Computed values

Compound, Symmetry, System, Method, Remark, Result
RbVCrO6, No. 74, at 6 GPa, r2SCAN+rVV10, -, volume 12 Å³/atom
GeSi2N4, Pm, at 10 GPa, GLLB-SC, -, mean electron effective mass 0.42 m_e
ordered Sn0.125Si0.375Ge0.5, No. 8, +0.75% isotropic strain within the (100) plane, GFN1-xTB (tight binding), -, density of states within about 0.2 eV of the Fermi level 0.066 states/eV per atom
Si4C3Ge, No. 38, -, r2SCAN+D3(BJ), -, density of states within about 0.2 eV of the Fermi level 0.093 states/eV per atom
PrAu2Cd, No. 225, +1.5% isotropic strain within the (001) plane, PBEsol, not the ground state, "density of states within about 0.2 eV of the Fermi level 2.624 states/eV per atom; mean Fermi velocity 1.386 10⁵ m/s; spin polarisation near the Fermi level 75.38 %; largest spin moment on one atom 1.975 μB; energy relative to the unstrained cell 0.256 meV/atom; mean in-plane stress, positive in tension 1.102 GPa"
InGa5P6, No. 8, +3% isotropic strain within the (001) plane, GW (G0W0 from PBE), -, calculated band gap 1.4 eV
Mn2Fe3Co3, No. 25, "uniaxial [100] strain of +3.6%, laterally clamped", MEAM (force field), -, "energy relative to the unstrained cell 9.959 meV/atom; uniaxial stress, positive in tension 7.178 GPa"
SrCaRh3O8, No. 160, -, MACE-MPA-0 (machine-learned potential), -, bulk modulus 107 GPa